Simulation summary

Task: estimate the MACE-MPA-0 (machine-learned potential) result for WMoAl2 (Pm).
Answer: lowest optical phonon at the zone centre (negative if imaginary) 120.6 cm⁻¹